crystal	system	functional	remark	new titanium–fluorine bond length in the product [Å]
(110)-oriented rutile TiO2 whose fluorinated surface holds 5.2 terminal and 5.2 bridging F ligands per square nanometre	etch step *TiF + HF(g) → *TiF-F + H (on 1 O) (HF splitting its H-F bond), surface area of 1.15 nm² per cell	r²SCAN+rVV10	sensitive to the slab's thickness; the surface is metastable, as it has a lower form	1.79